DFT results

PET-MAD-S 1.6+D3(BJ) (machine-learned potential) run on POI₃ (Pmn2₁), +1.5% uniaxial strain along [001] finished: volume = 37.2 Å^3/atom
GGA-PBEsol run on ZrTiV₃Co (R3m) finished: volume = 14.5 Å^3/atom
r²SCAN run on Zr2Ni12Si7 (P-3) finished: volume = 12.2 Å^3/atom
GGA-PBEsol run on FePtNi4 (Cmmm), +1.5% biaxial strain in the (100) plane finished: volume = 11.6 Å^3/atom
PET-OMat-S (machine-learned potential) run on Hf2In2C (R-3m) finished: volume = 19.7 Å^3/atom
HSE run on Mg7S5Se2 (R-3m), -1.6% biaxial strain in the (0001) plane finished: volume = 17.8 Å^3/atom
r²SCAN run on LaTeSe₂O (P4/nmm), +0.75% biaxial strain in the (001) plane finished: volume = 24.2 Å^3/atom
GGA-PBEsol run on Mg₇CuO₈ (P4/mmm) finished: volume = 9.3 Å^3/atom